Relaxed structures from a DFT study of an adlayer of atomic F on Al-terminated D023-ZrAl3(110)

They can include metastable forms and reference structures, such as a clean host or a free molecule. Learned potentials proposed many of the starting structures, and made any amorphous part.

A slab (Al66F15Zr18), relaxed in rev-vdW-DF2 with the first 48 atoms held:
99
Lattice="12.1265 0 0 -0.2084 12.1247 0 0 0 25" pbc="T T F"
Al 6.063 0 6
Al 0.993 1.01 6
Al 8.05 2.021 6
Al 2.979 3.031 6
Al 10.036 4.042 6
Al 4.966 5.052 6
Al -0.104 6.062 6
Al 6.952 7.073 6
Al 1.882 8.083 6
Al 8.938 9.094 6
Al 3.869 10.104 6
Al 10.925 11.114 6
Al 3.529 0.505 7.417
Zr 10.662 1.439 7.417
Zr 5.437 2.602 7.417
Al 0.444 3.537 7.417
Al 7.502 4.546 7.417
Zr 2.508 5.481 7.417
Zr 9.41 6.644 7.417
Al 4.416 7.579 7.417
Al 11.474 8.588 7.417
Zr 6.481 9.523 7.417
Zr 1.256 10.685 7.417
Al 8.389 11.62 7.417
Al 6.063 0 8.834
Al 0.993 1.01 8.834
Al 8.05 2.021 8.834
Al 2.979 3.031 8.834
Al 10.036 4.042 8.834
Al 4.966 5.052 8.834
Al -0.104 6.062 8.834
Al 6.952 7.073 8.834
Al 1.882 8.083 8.834
Al 8.938 9.094 8.834
Al 3.869 10.104 8.834
Al 10.925 11.114 8.834
Zr 3.451 0.581 10.25
Al 10.584 1.516 10.25
Al 5.515 2.525 10.25
Zr 0.522 3.46 10.25
Zr 7.423 4.623 10.25
Al 2.43 5.558 10.25
Al 9.488 6.567 10.25
Zr 4.495 7.502 10.25
Zr 11.396 8.665 10.25
Al 6.403 9.599 10.25
Al 1.334 10.608 10.25
Zr 8.467 11.543 10.25
Al 0.968 0.996 11.637
Al 8.092 2.105 11.608
Al -0.104 6.073 11.646
Al 5.792 12.104 11.594
Al 2.962 3.061 11.709
Al 10.077 4.03 11.673
Al 4.966 5.1 11.721
Al 6.949 7.09 11.706
Al 1.883 8.055 11.688
Al 8.947 9.084 11.686
Al 3.871 10.051 11.658
Al 10.917 11.108 11.685
Zr 5.442 2.623 12.987
Zr 9.432 6.661 13.003
Zr 1.228 10.733 12.991
Al 8.073 11.943 13.017
Zr 10.685 1.354 13.094
Al 7.526 4.56 13.136
Zr 2.446 5.518 13.13
Al 11.422 8.654 13.149
Al 3.536 0.506 13.206
Al 0.541 3.252 13.228
Zr 6.584 9.504 13.186
Al 4.494 7.535 13.306
Al 5.993 0.066 14.429
Al 10.08 4.108 14.446
Al 3.981 10.198 14.387
Al 7.798 2.061 14.507
Al 1.921 8.421 14.525
Al 3.182 2.921 14.579
Al 5.054 4.832 14.572
F 0.887 5.534 14.72
Al 7.181 6.858 14.75
Al 1.255 0.84 14.763
F 8.064 9.733 14.944
F 10.335 0.103 14.963
Al 11.409 10.98 15.055
Al 11.513 6.491 15.154
Al 9.299 8.448 15.347
F 3.353 4.658 15.448
F 8.983 3.005 15.552
F 0.792 7.675 15.749
F 3.122 9.203 15.746
F 7.044 0.932 15.798
F 5.967 5.84 15.777
F 2.219 2.027 15.862
F 10.933 4.863 15.903
F 10.367 9.857 16.022
F 0.397 0.03 16.223
F 7.861 7.653 16.282
F 10.468 7.381 16.383

A slab (Al66F15Zr18), relaxed in rev-vdW-DF2 with the first 48 atoms held:
99
Lattice="12.1265 0 0 -0.2084 12.1247 0 0 0 25" pbc="T T F"
Al 6.063 0 6
Al 0.993 1.01 6
Al 8.05 2.021 6
Al 2.979 3.031 6
Al 10.036 4.042 6
Al 4.966 5.052 6
Al -0.104 6.062 6
Al 6.952 7.073 6
Al 1.882 8.083 6
Al 8.938 9.094 6
Al 3.869 10.104 6
Al 10.925 11.114 6
Al 3.529 0.505 7.417
Zr 10.662 1.439 7.417
Zr 5.437 2.602 7.417
Al 0.444 3.537 7.417
Al 7.502 4.546 7.417
Zr 2.508 5.481 7.417
Zr 9.41 6.644 7.417
Al 4.416 7.579 7.417
Al 11.474 8.588 7.417
Zr 6.481 9.523 7.417
Zr 1.256 10.685 7.417
Al 8.389 11.62 7.417
Al 6.063 0 8.834
Al 0.993 1.01 8.834
Al 8.05 2.021 8.834
Al 2.979 3.031 8.834
Al 10.036 4.042 8.834
Al 4.966 5.052 8.834
Al -0.104 6.062 8.834
Al 6.952 7.073 8.834
Al 1.882 8.083 8.834
Al 8.938 9.094 8.834
Al 3.869 10.104 8.834
Al 10.925 11.114 8.834
Zr 3.451 0.581 10.25
Al 10.584 1.516 10.25
Al 5.515 2.525 10.25
Zr 0.522 3.46 10.25
Zr 7.423 4.623 10.25
Al 2.43 5.558 10.25
Al 9.488 6.567 10.25
Zr 4.495 7.502 10.25
Zr 11.396 8.665 10.25
Al 6.403 9.599 10.25
Al 1.334 10.608 10.25
Zr 8.467 11.543 10.25
Al 8.018 2.004 11.642
Al 3.019 3.037 11.643
Al 11.961 6.034 11.643
Al 6.998 7.089 11.62
Al 1.842 8.068 11.647
Al 3.863 10.084 11.639
Al 6.026 0.015 11.692
Al 1.036 1.017 11.749
Al 10.954 11.098 11.656
Al 9.985 4.07 11.807
Al 5.009 5.086 11.765
Al 8.963 9.118 11.755
Zr 10.684 1.387 13.021
Zr 2.514 5.423 13.009
Zr 6.489 9.453 13.045
Zr 1.27 10.68 13.025
Zr 5.408 2.655 13.11
Al 0.455 3.51 13.116
Al 7.561 4.592 13.149
Al 4.314 7.618 13.122
Al 3.54 0.542 13.244
Zr 9.351 6.736 13.166
Al 11.562 8.596 13.17
Al 8.434 11.536 13.182
Al 8.164 2.056 14.384
Al 0.043 6.084 14.397
Al 6.586 7.007 14.429
Al 1.943 8.075 14.518
Al 3.848 10.127 14.513
Al 5.932 11.922 14.488
Al 10.915 11.119 14.594
Al 2.676 2.978 14.661
Al 10.433 3.376 15.037
F 5.565 3.62 15.137
Al 4.393 4.996 15.099
F 9.304 7.593 15.246
Al 0.053 1.351 15.366
Al 8.298 9.111 15.354
F 7.094 1.002 15.527
F 10.957 5.084 15.458
F 9.827 10.135 15.647
F 0.792 7.176 15.723
F 1.726 1.852 15.804
F 8.802 3.174 15.813
F 5.637 6.129 15.809
F 3.031 8.961 15.76
F 4.758 11.235 15.757
F 3.358 3.867 16.183
F 11.836 11.871 16.17
F 11.397 2.612 16.451
F 7.683 9.19 16.911

A slab (Al66F15Zr18), relaxed in rev-vdW-DF2 with the first 48 atoms held:
99
Lattice="12.1265 0 0 -0.2084 12.1247 0 0 0 25" pbc="T T F"
Al 6.063 0 6
Al 0.993 1.01 6
Al 8.05 2.021 6
Al 2.979 3.031 6
Al 10.036 4.042 6
Al 4.966 5.052 6
Al -0.104 6.062 6
Al 6.952 7.073 6
Al 1.882 8.083 6
Al 8.938 9.094 6
Al 3.869 10.104 6
Al 10.925 11.114 6
Al 3.529 0.505 7.417
Zr 10.662 1.439 7.417
Zr 5.437 2.602 7.417
Al 0.444 3.537 7.417
Al 7.502 4.546 7.417
Zr 2.508 5.481 7.417
Zr 9.41 6.644 7.417
Al 4.416 7.579 7.417
Al 11.474 8.588 7.417
Zr 6.481 9.523 7.417
Zr 1.256 10.685 7.417
Al 8.389 11.62 7.417
Al 6.063 0 8.834
Al 0.993 1.01 8.834
Al 8.05 2.021 8.834
Al 2.979 3.031 8.834
Al 10.036 4.042 8.834
Al 4.966 5.052 8.834
Al -0.104 6.062 8.834
Al 6.952 7.073 8.834
Al 1.882 8.083 8.834
Al 8.938 9.094 8.834
Al 3.869 10.104 8.834
Al 10.925 11.114 8.834
Zr 3.451 0.581 10.25
Al 10.584 1.516 10.25
Al 5.515 2.525 10.25
Zr 0.522 3.46 10.25
Zr 7.423 4.623 10.25
Al 2.43 5.558 10.25
Al 9.488 6.567 10.25
Zr 4.495 7.502 10.25
Zr 11.396 8.665 10.25
Al 6.403 9.599 10.25
Al 1.334 10.608 10.25
Zr 8.467 11.543 10.25
Al 0.965 0.989 11.635
Al 8.091 2.085 11.606
Al -0.103 6.083 11.637
Al 5.799 12.089 11.605
Al 2.961 3.059 11.708
Al 10.075 4.036 11.672
Al 4.965 5.095 11.709
Al 6.954 7.087 11.696
Al 1.878 8.059 11.692
Al 8.942 9.083 11.689
Al 3.868 10.068 11.662
Al 10.914 11.107 11.697
Zr 5.44 2.626 13.02
Zr 9.431 6.655 12.996
Zr 1.229 10.724 12.996
Al 3.541 0.499 13.126
Zr 10.69 1.37 13.088
Al 7.526 4.564 13.132
Zr 2.446 5.52 13.121
Zr 6.548 9.49 13.117
Al 8.147 11.856 13.08
Al 0.549 3.245 13.236
Al 11.412 8.65 13.15
Al 4.497 7.525 13.31
Al 7.906 2.086 14.343
Al 6.028 0.133 14.37
Al 10.049 4.075 14.472
Al 1.893 8.402 14.522
Al 3.959 10.201 14.491
Al 3.186 2.925 14.584
Al 5.033 4.873 14.56
F 0.848 5.484 14.676
Al 7.176 6.867 14.737
Al 1.293 0.795 14.777
F 8.063 9.752 14.917
F 10.359 0.102 14.973
Al 11.485 6.466 15.142
Al 11.419 10.968 15.058
Al 9.289 8.46 15.328
F 3.331 4.655 15.45
F 8.927 3.01 15.597
F 0.779 7.62 15.738
F 4.852 11.347 15.713
F 5.966 5.852 15.775
F 3.105 9.136 15.766
F 2.259 1.986 15.857
F 10.915 4.851 15.916
F 10.363 9.856 16.022
F 0.415 0.016 16.233
F 7.844 7.681 16.263
F 10.447 7.377 16.365

A slab (Al66F15Zr18), relaxed in rev-vdW-DF2 with the first 48 atoms held:
99
Lattice="12.1265 0 0 -0.2084 12.1247 0 0 0 25" pbc="T T F"
Al 6.063 0 6
Al 0.993 1.01 6
Al 8.05 2.021 6
Al 2.979 3.031 6
Al 10.036 4.042 6
Al 4.966 5.052 6
Al -0.104 6.062 6
Al 6.952 7.073 6
Al 1.882 8.083 6
Al 8.938 9.094 6
Al 3.869 10.104 6
Al 10.925 11.114 6
Al 3.529 0.505 7.417
Zr 10.662 1.439 7.417
Zr 5.437 2.602 7.417
Al 0.444 3.537 7.417
Al 7.502 4.546 7.417
Zr 2.508 5.481 7.417
Zr 9.41 6.644 7.417
Al 4.416 7.579 7.417
Al 11.474 8.588 7.417
Zr 6.481 9.523 7.417
Zr 1.256 10.685 7.417
Al 8.389 11.62 7.417
Al 6.063 0 8.834
Al 0.993 1.01 8.834
Al 8.05 2.021 8.834
Al 2.979 3.031 8.834
Al 10.036 4.042 8.834
Al 4.966 5.052 8.834
Al -0.104 6.062 8.834
Al 6.952 7.073 8.834
Al 1.882 8.083 8.834
Al 8.938 9.094 8.834
Al 3.869 10.104 8.834
Al 10.925 11.114 8.834
Zr 3.451 0.581 10.25
Al 10.584 1.516 10.25
Al 5.515 2.525 10.25
Zr 0.522 3.46 10.25
Zr 7.423 4.623 10.25
Al 2.43 5.558 10.25
Al 9.488 6.567 10.25
Zr 4.495 7.502 10.25
Zr 11.396 8.665 10.25
Al 6.403 9.599 10.25
Al 1.334 10.608 10.25
Zr 8.467 11.543 10.25
Al 6.033 0.001 11.622
Al 0.962 1.002 11.626
Al 8.101 2.047 11.664
Al 10.059 4.013 11.661
Al 4.959 5.078 11.674
Al -0.088 6.066 11.689
Al 6.967 7.074 11.706
Al 1.89 8.068 11.68
Al 8.939 9.114 11.747
Al 3.86 10.092 11.664
Al 10.917 11.114 11.69
Al 2.956 3.042 11.767
Zr 5.453 2.656 13.013
Zr 9.478 6.681 13.045
Zr 6.454 9.527 13.008
Zr 1.236 10.753 12.986
Al 3.566 0.491 13.134
Zr 10.694 1.362 13.088
Al 0.444 3.335 13.147
Zr 2.484 5.506 13.084
Al 11.477 8.664 13.14
Al 8.209 11.73 13.072
Al 7.511 4.629 13.184
Al 4.465 7.53 13.309
Al 10.051 4.106 14.448
Al 6.114 0.065 14.52
Al 7.865 2.112 14.472
Al 1.951 8.419 14.467
Al 4.035 10.187 14.512
Al 5.025 5.038 14.616
Al 1.275 0.896 14.714
Al 7.163 7.228 14.703
F 1.146 5.358 14.887
F 10.34 0.119 15.009
Al 3.726 2.729 15.044
Al 11.406 10.99 15.032
Al 11.714 6.305 15.146
Al 9.627 8.176 15.42
F 8.98 3.055 15.598
F 6.099 6.064 15.724
F 0.891 7.591 15.682
F 7.22 0.941 15.781
F 3.118 9.15 15.752
F 4.753 11.403 15.772
F 2.298 1.987 15.87
F 11.05 4.733 15.886
F 3.869 4.302 16.002
F 10.313 9.807 15.965
F 0.433 0.047 16.172
F 8.022 8.095 16.257
F 10.712 7.215 16.503

A slab (Al66F18Zr18), relaxed in rev-vdW-DF2 with the first 48 atoms held:
102
Lattice="12.1265 0 0 -0.2084 12.1247 0 0 0 25" pbc="T T F"
Al 6.063 0 6
Al 0.993 1.01 6
Al 8.05 2.021 6
Al 2.979 3.031 6
Al 10.036 4.042 6
Al 4.966 5.052 6
Al -0.104 6.062 6
Al 6.952 7.073 6
Al 1.882 8.083 6
Al 8.938 9.094 6
Al 3.869 10.104 6
Al 10.925 11.114 6
Al 3.529 0.505 7.417
Zr 10.662 1.439 7.417
Zr 5.437 2.602 7.417
Al 0.444 3.537 7.417
Al 7.502 4.546 7.417
Zr 2.508 5.481 7.417
Zr 9.41 6.644 7.417
Al 4.416 7.579 7.417
Al 11.474 8.588 7.417
Zr 6.481 9.523 7.417
Zr 1.256 10.685 7.417
Al 8.389 11.62 7.417
Al 6.063 0 8.834
Al 0.993 1.01 8.834
Al 8.05 2.021 8.834
Al 2.979 3.031 8.834
Al 10.036 4.042 8.834
Al 4.966 5.052 8.834
Al -0.104 6.062 8.834
Al 6.952 7.073 8.834
Al 1.882 8.083 8.834
Al 8.938 9.094 8.834
Al 3.869 10.104 8.834
Al 10.925 11.114 8.834
Zr 3.451 0.581 10.25
Al 10.584 1.516 10.25
Al 5.515 2.525 10.25
Zr 0.522 3.46 10.25
Zr 7.423 4.623 10.25
Al 2.43 5.558 10.25
Al 9.488 6.567 10.25
Zr 4.495 7.502 10.25
Zr 11.396 8.665 10.25
Al 6.403 9.599 10.25
Al 1.334 10.608 10.25
Zr 8.467 11.543 10.25
Al 6.064 0.049 11.643
Al 1.004 0.967 11.646
Al 10.099 4.057 11.632
Al 4.965 5.013 11.633
Al 1.902 8.112 11.635
Al 8.949 9.065 11.65
Al 2.953 2.985 11.723
Al 6.941 7.031 11.745
Al 10.911 11.071 11.715
Al 8.022 2.032 11.826
Al -0.095 6.082 11.76
Al 3.84 10.146 11.797
Zr 10.727 1.394 13.021
Zr 9.387 6.633 12.999
Zr 6.531 9.507 13.022
Al 0.495 3.511 13.115
Al 7.646 4.464 13.14
Zr 2.607 5.443 13.052
Al 4.48 7.55 13.106
Zr 1.147 10.706 13.141
Al 8.487 11.534 13.137
Al 3.456 0.439 13.163
Zr 5.317 2.642 13.161
Al 11.458 8.449 13.157
Al 5.913 12.048 14.347
Al 9.965 3.879 14.436
Al 1.769 7.882 14.365
F 6.17 4.319 14.637
Al 0.923 1.248 14.729
Al 8.935 9.023 14.652
Al 4.774 5.492 14.95
Al 4.435 9.837 14.928
F 4.312 2.577 15.131
Al 0.691 5.499 15.138
F 0.124 10.536 15.113
Al 8.935 1.434 15.171
F 2.753 9.22 15.34
Al 10.812 11.676 15.337
Al 2.87 3.708 15.393
Al 6.482 8.149 15.432
F 7.175 1.008 15.502
F 11.088 5.007 15.502
F 4.719 11.465 15.729
F 9.881 10.142 15.76
F 1.989 2.195 15.869
F 9.051 3.081 15.945
F 0.816 7.182 15.868
F 5.929 6.513 15.951
F 0.164 0.515 16.284
F 8.051 8.279 16.286
F 9.685 0.406 16.448
F 4.103 4.67 16.445
F 5.175 8.956 16.428
F 1.483 4.569 16.456

A slab (Al66F18Zr18), relaxed in rev-vdW-DF2 with the first 48 atoms held:
102
Lattice="12.1265 0 0 -0.2084 12.1247 0 0 0 25" pbc="T T F"
Al 6.063 0 6
Al 0.993 1.01 6
Al 8.05 2.021 6
Al 2.979 3.031 6
Al 10.036 4.042 6
Al 4.966 5.052 6
Al -0.104 6.062 6
Al 6.952 7.073 6
Al 1.882 8.083 6
Al 8.938 9.094 6
Al 3.869 10.104 6
Al 10.925 11.114 6
Al 3.529 0.505 7.417
Zr 10.662 1.439 7.417
Zr 5.437 2.602 7.417
Al 0.444 3.537 7.417
Al 7.502 4.546 7.417
Zr 2.508 5.481 7.417
Zr 9.41 6.644 7.417
Al 4.416 7.579 7.417
Al 11.474 8.588 7.417
Zr 6.481 9.523 7.417
Zr 1.256 10.685 7.417
Al 8.389 11.62 7.417
Al 6.063 0 8.834
Al 0.993 1.01 8.834
Al 8.05 2.021 8.834
Al 2.979 3.031 8.834
Al 10.036 4.042 8.834
Al 4.966 5.052 8.834
Al -0.104 6.062 8.834
Al 6.952 7.073 8.834
Al 1.882 8.083 8.834
Al 8.938 9.094 8.834
Al 3.869 10.104 8.834
Al 10.925 11.114 8.834
Zr 3.451 0.581 10.25
Al 10.584 1.516 10.25
Al 5.515 2.525 10.25
Zr 0.522 3.46 10.25
Zr 7.423 4.623 10.25
Al 2.43 5.558 10.25
Al 9.488 6.567 10.25
Zr 4.495 7.502 10.25
Zr 11.396 8.665 10.25
Al 6.403 9.599 10.25
Al 1.334 10.608 10.25
Zr 8.467 11.543 10.25
Al 1.013 0.969 11.639
Al 4.986 5.011 11.639
Al 8.958 9.052 11.639
Al 6.069 0.036 11.658
Al 2.958 2.989 11.723
Al 10.042 4.078 11.659
Al 6.931 7.031 11.723
Al 1.888 8.119 11.658
Al 10.904 11.072 11.723
Al 8.023 2.063 11.796
Al 11.995 6.104 11.796
Al 3.842 10.146 11.796
Zr 10.751 1.414 13.011
Zr 2.597 5.456 13.011
Zr 6.57 9.497 13.011
Al 0.509 3.531 13.098
Al 4.481 7.572 13.098
Al 8.454 11.614 13.098
Al 3.48 0.415 13.178
Zr 5.316 2.64 13.154
Al 7.453 4.457 13.178
Zr 9.289 6.681 13.154
Al 11.425 8.498 13.178
Zr 1.135 10.723 13.154
Al 9.997 3.874 14.395
Al 1.843 7.916 14.395
Al 5.816 11.957 14.395
Al 1.028 1.329 14.695
Al 5 5.371 14.695
Al 8.973 9.412 14.695
Al 8.893 1.462 15.133
Al 0.739 5.503 15.133
Al 4.712 9.545 15.133
F 4.472 2.63 15.163
F 8.445 6.671 15.163
F 0.291 10.712 15.163
Al 2.975 3.768 15.374
Al 6.947 7.81 15.374
Al 10.92 11.851 15.374
F 7.154 0.961 15.471
F 11.126 5.003 15.471
F 2.972 9.044 15.471
F 2.13 2.238 15.833
F 6.103 6.279 15.833
F 10.075 10.321 15.833
F 8.996 3.147 15.852
F 0.842 7.189 15.852
F 4.815 11.23 15.852
F 0.238 0.701 16.303
F 4.21 4.743 16.303
F 8.183 8.784 16.303
F 9.719 0.554 16.446
F 1.565 4.596 16.446
F 5.537 8.637 16.446

A slab (Al66F18Zr18), relaxed in rev-vdW-DF2 with the first 48 atoms held:
102
Lattice="12.1265 0 0 -0.2084 12.1247 0 0 0 25" pbc="T T F"
Al 6.063 0 6
Al 0.993 1.01 6
Al 8.05 2.021 6
Al 2.979 3.031 6
Al 10.036 4.042 6
Al 4.966 5.052 6
Al -0.104 6.062 6
Al 6.952 7.073 6
Al 1.882 8.083 6
Al 8.938 9.094 6
Al 3.869 10.104 6
Al 10.925 11.114 6
Al 3.529 0.505 7.417
Zr 10.662 1.439 7.417
Zr 5.437 2.602 7.417
Al 0.444 3.537 7.417
Al 7.502 4.546 7.417
Zr 2.508 5.481 7.417
Zr 9.41 6.644 7.417
Al 4.416 7.579 7.417
Al 11.474 8.588 7.417
Zr 6.481 9.523 7.417
Zr 1.256 10.685 7.417
Al 8.389 11.62 7.417
Al 6.063 0 8.834
Al 0.993 1.01 8.834
Al 8.05 2.021 8.834
Al 2.979 3.031 8.834
Al 10.036 4.042 8.834
Al 4.966 5.052 8.834
Al -0.104 6.062 8.834
Al 6.952 7.073 8.834
Al 1.882 8.083 8.834
Al 8.938 9.094 8.834
Al 3.869 10.104 8.834
Al 10.925 11.114 8.834
Zr 3.451 0.581 10.25
Al 10.584 1.516 10.25
Al 5.515 2.525 10.25
Zr 0.522 3.46 10.25
Zr 7.423 4.623 10.25
Al 2.43 5.558 10.25
Al 9.488 6.567 10.25
Zr 4.495 7.502 10.25
Zr 11.396 8.665 10.25
Al 6.403 9.599 10.25
Al 1.334 10.608 10.25
Zr 8.467 11.543 10.25
Al 8.048 2.056 11.634
Al 10.015 4.03 11.604
Al 1.829 8.062 11.61
Al 5.808 12.087 11.631
Al 0.986 1.05 11.733
Al 2.951 3.061 11.675
Al 4.97 5.069 11.694
Al -0.071 6.059 11.738
Al 6.93 7.089 11.669
Al 8.953 9.11 11.696
Al 3.884 10.17 11.7
Al 10.921 11.141 11.684
Zr 5.384 2.623 12.987
Zr 9.328 6.639 12.99
Al 4.174 7.909 13.011
Zr 1.209 10.711 13.048
Al 3.452 0.57 13.144
Al 7.422 4.572 13.116
Zr 2.592 5.499 13.13
Al 11.388 8.616 13.117
Al 8.157 11.843 13.076
Zr 10.711 1.404 13.196
Al 0.424 3.726 13.319
Zr 6.637 9.406 13.279
Al 9.951 4.088 14.309
Al 6.034 0.234 14.431
Al 1.938 8.326 14.4
Al 7.909 2.171 14.501
Al 11.594 6.238 14.645
Al 3.049 2.908 14.702
F 9.945 11.817 14.798
F 3.984 5.848 14.936
F 12.002 1.526 15.024
F 6.126 7.915 14.953
F 8.164 9.498 14.991
Al 5.15 4.498 15.07
Al 7.391 6.664 15.087
Al 3.157 10.607 15.093
Al 11.324 10.723 15.07
F 1.194 6.828 15.222
Al 1.296 0.405 15.372
Al 9.489 8.232 15.377
F 4.951 10.993 15.393
F 8.907 3.206 15.691
F 7.116 0.978 15.772
F 2.134 1.92 15.932
F 2.957 8.973 15.901
F 6.347 5.487 16.043
F 10.892 7.064 16.131
F 3.983 3.683 16.212
F 10.433 9.572 16.162
F 2.516 11.652 16.394
F 8.272 7.42 16.525
F -0.082 11.648 16.505

A slab (Al66F18Zr18), relaxed in rev-vdW-DF2 with the first 48 atoms held:
102
Lattice="12.1265 0 0 -0.2084 12.1247 0 0 0 25" pbc="T T F"
Al 6.063 0 6
Al 0.993 1.01 6
Al 8.05 2.021 6
Al 2.979 3.031 6
Al 10.036 4.042 6
Al 4.966 5.052 6
Al -0.104 6.062 6
Al 6.952 7.073 6
Al 1.882 8.083 6
Al 8.938 9.094 6
Al 3.869 10.104 6
Al 10.925 11.114 6
Al 3.529 0.505 7.417
Zr 10.662 1.439 7.417
Zr 5.437 2.602 7.417
Al 0.444 3.537 7.417
Al 7.502 4.546 7.417
Zr 2.508 5.481 7.417
Zr 9.41 6.644 7.417
Al 4.416 7.579 7.417
Al 11.474 8.588 7.417
Zr 6.481 9.523 7.417
Zr 1.256 10.685 7.417
Al 8.389 11.62 7.417
Al 6.063 0 8.834
Al 0.993 1.01 8.834
Al 8.05 2.021 8.834
Al 2.979 3.031 8.834
Al 10.036 4.042 8.834
Al 4.966 5.052 8.834
Al -0.104 6.062 8.834
Al 6.952 7.073 8.834
Al 1.882 8.083 8.834
Al 8.938 9.094 8.834
Al 3.869 10.104 8.834
Al 10.925 11.114 8.834
Zr 3.451 0.581 10.25
Al 10.584 1.516 10.25
Al 5.515 2.525 10.25
Zr 0.522 3.46 10.25
Zr 7.423 4.623 10.25
Al 2.43 5.558 10.25
Al 9.488 6.567 10.25
Zr 4.495 7.502 10.25
Zr 11.396 8.665 10.25
Al 6.403 9.599 10.25
Al 1.334 10.608 10.25
Zr 8.467 11.543 10.25
Al 6.064 0.018 11.645
Al 1.005 0.975 11.632
Al 8.045 1.985 11.646
Al 10.114 4.096 11.63
Al 4.972 5.018 11.647
Al 8.952 9.056 11.642
Al 2.973 2.994 11.725
Al 6.934 7.05 11.698
Al 1.889 8.116 11.655
Al 10.902 11.069 11.732
Al 12.005 6.115 11.815
Al 3.839 10.143 11.806
Zr 10.746 1.421 12.991
Zr 2.607 5.463 13.047
Zr 6.555 9.506 13.008
Al 0.531 3.518 13.123
Al 7.737 4.274 13.079
Al 4.529 7.54 13.121
Zr 1.167 10.711 13.117
Al 8.442 11.613 13.12
Al 3.468 0.451 13.176
Zr 5.345 2.642 13.181
Zr 9.275 6.685 13.152
Al 11.398 8.503 13.185
Al 10.117 3.872 14.427
Al 1.863 7.937 14.374
Al 5.814 12.004 14.377
Al 8.345 1.891 14.496
Al 1.009 1.289 14.684
F 6.089 4.355 14.659
Al 8.903 9.405 14.722
Al 4.721 5.482 15.006
F 4.255 2.59 15.106
Al 0.686 5.578 15.105
F 8.139 6.559 15.059
Al 4.663 9.649 15.09
F 0.23 10.522 15.134
Al 10.963 11.687 15.066
Al 2.812 3.718 15.403
Al 6.831 7.84 15.392
F 7.076 1.002 15.511
F 11.057 5.111 15.481
F 2.947 9.097 15.452
F 9.036 3.09 15.786
F 0.827 7.254 15.836
F 4.735 11.339 15.799
F 1.96 2.21 15.936
F 9.865 10.531 15.883
F 5.823 6.468 16.05
F 0.045 0.577 16.206
F 8.193 8.673 16.307
F 1.406 4.609 16.431
F 5.525 8.854 16.446
F 4.012 4.638 16.485

A slab (Al66F21Zr18), relaxed in rev-vdW-DF2 with the first 48 atoms held:
105
Lattice="12.1265 0 0 -0.2084 12.1247 0 0 0 25" pbc="T T F"
Al 6.063 0 6
Al 0.993 1.01 6
Al 8.05 2.021 6
Al 2.979 3.031 6
Al 10.036 4.042 6
Al 4.966 5.052 6
Al -0.104 6.062 6
Al 6.952 7.073 6
Al 1.882 8.083 6
Al 8.938 9.094 6
Al 3.869 10.104 6
Al 10.925 11.114 6
Al 3.529 0.505 7.417
Zr 10.662 1.439 7.417
Zr 5.437 2.602 7.417
Al 0.444 3.537 7.417
Al 7.502 4.546 7.417
Zr 2.508 5.481 7.417
Zr 9.41 6.644 7.417
Al 4.416 7.579 7.417
Al 11.474 8.588 7.417
Zr 6.481 9.523 7.417
Zr 1.256 10.685 7.417
Al 8.389 11.62 7.417
Al 6.063 0 8.834
Al 0.993 1.01 8.834
Al 8.05 2.021 8.834
Al 2.979 3.031 8.834
Al 10.036 4.042 8.834
Al 4.966 5.052 8.834
Al -0.104 6.062 8.834
Al 6.952 7.073 8.834
Al 1.882 8.083 8.834
Al 8.938 9.094 8.834
Al 3.869 10.104 8.834
Al 10.925 11.114 8.834
Zr 3.451 0.581 10.25
Al 10.584 1.516 10.25
Al 5.515 2.525 10.25
Zr 0.522 3.46 10.25
Zr 7.423 4.623 10.25
Al 2.43 5.558 10.25
Al 9.488 6.567 10.25
Zr 4.495 7.502 10.25
Zr 11.396 8.665 10.25
Al 6.403 9.599 10.25
Al 1.334 10.608 10.25
Zr 8.467 11.543 10.25
Al 9.994 4.032 11.607
Al 1.84 8.074 11.607
Al 5.813 12.116 11.608
Al 0.998 1.038 11.684
Al 8.071 2.089 11.741
Al 2.963 3.059 11.683
Al 4.97 5.08 11.684
Al -0.083 6.13 11.741
Al 6.936 7.1 11.683
Al 8.943 9.121 11.684
Al 3.89 10.173 11.741
Al 10.909 11.142 11.683
Al 0.212 3.795 13.006
Al 4.183 7.838 13.006
Al 8.157 11.879 13.007
Zr 5.382 2.651 13.056
Zr 9.355 6.691 13.056
Zr 1.202 10.733 13.056
Al 3.417 0.614 13.154
Zr 10.767 1.404 13.208
Al 7.388 4.656 13.155
Zr 2.612 5.446 13.207
Al 11.361 8.698 13.155
Zr 6.585 9.488 13.207
Al 6.068 0.192 14.369
Al 10.042 4.234 14.367
Al 1.887 8.275 14.369
F 10.285 0.02 14.914
F 0.188 1.645 14.915
F 2.129 4.062 14.913
F 4.16 5.688 14.913
F 6.104 8.104 14.912
F 8.134 9.728 14.913
Al 7.385 2.42 15.027
Al 11.358 6.461 15.027
Al 3.205 10.502 15.027
Al 3.413 2.831 15.112
Al 7.386 6.871 15.113
Al 11.36 10.912 15.113
F 9.179 2.817 15.288
F 1.026 6.857 15.289
F 4.999 10.898 15.288
Al 1.468 0.421 15.404
Al 5.439 4.463 15.403
Al 9.413 8.503 15.404
F 7.137 0.786 15.839
F 11.111 4.826 15.837
F 2.956 8.869 15.839
F 2.384 1.797 16.165
F 6.355 5.839 16.166
F 10.331 9.879 16.166
F 6.802 3.423 16.377
F 10.775 7.463 16.377
F 2.623 11.506 16.376
F 4.207 3.714 16.543
F 8.181 7.754 16.543
F 0.028 11.795 16.543
